DFT results

We ran r²SCAN+rVV10 on CoW5 (Cmmm, no. 65) and found that its net magnetic moment μ is 0.4 Bohr magnetons per atom. We ran DFT (LDA) on GaYO3 (R-3c, no. 167) and found that its directional harmonic mean hole mass ⟨1/m_h*⟩⁻¹ is 1.145 mₑ. We ran DFT-PBEsol on Cd10SSe9 (Cm) and found that its atomic volume is 28 Å³ per atom. We ran DFT-r2SCAN on TiZrBa2O6 (P4/mmm, no. 123) (+0.8% uniaxial strain parallel to [110]) and found that its unit cell dimension a is 4.132 angstrom, its lattice parameter c is 8.156 angstrom, its crystallographic density D_x is 6.078 g/cm³, its mean nearest-neighbor separation is 2.184 angstrom, its shortest O nearest-neighbour distance is 1.942 angstrom and its distance from O to its farthest first-shell neighbor is 2.136 angstrom. When AlAgH4 (I41/a, no. 88) (in the unit cell of NaAlH4) is calculated with DFT-PBEsol, the minimum optical phonon frequency ω_min at the Γ point (imaginary modes negative) is -90.26 cm⁻¹. We ran GFN1-xTB (tight binding) on Ti3CN2 (P-3m1) and found that its bulk modulus B is 245 GPa. We ran revPBE on Ba2CaOsO6 (Fm-3m) (+2.25% biaxial strain in the (111) plane) and found that its calculated band gap is 0.0 eV. When TiCr2S4 (C2/m, no. 12) (-1% uniaxial strain parallel to [001]) is calculated with DFT-PBEsol, the unit cell dimension a is 12.56 angstrom, the lattice parameter b is 3.378 angstrom, the lattice parameter c is 5.923 angstrom, the crystallographic density D_x is 4.181 g/cm³, the mean nearest-neighbor separation is 2.353 angstrom and the shortest S nearest-neighbour distance is 2.322 angstrom. We ran SCAN on LaTe (P63/mmc, no. 194) (in the unit cell of YTe) and found that its N(E) within ~0.2 eV of E_F is 0.539 states/eV per atom. When ZnCdSSe (Pmm2, no. 25) is calculated with DFT-PBEsol, the directional harmonic mean hole mass ⟨1/m_h*⟩⁻¹ is 0.237 mₑ. We ran PBE+D3(BJ) on MgB2Cl8 (P-3m1, no. 164) (remark: without LO-TO splitting) and found that its highest Γ-point phonon frequency is 755 cm⁻¹. When MoTi2Hf3N6 (Pm, no. 6) ((010)-plane biaxial strain: -1.6%) is calculated with optB88-vdW, the calculated band gap is 0.0 eV. We ran DFT-PBEsol on a sheet of Ge2PbC3 (in-plane ε_xx = ε_yy = +1.2%) and found that its calculated band gap is 0.0 eV. When CrNb3Ti2N6 (Cm, no. 8) is calculated with WC, the calculated band gap is 0.0 eV. We ran PBE+D3 on Al8In2P5Sb5 (Cm, no. 8) (+1.5% uniaxial strain parallel to [010]) and found that its directional harmonic mean hole mass ⟨1/m_h*⟩⁻¹ is 0.332 mₑ. We ran DFT-PBE on Cu5In3O4 (C2, no. 5) ((100)-plane biaxial strain: +0.75%) and found that its distance from Cu to its farthest first-shell neighbor is 1.864 angstrom and its strain perpendicular to the (100) plane is -1.093 %.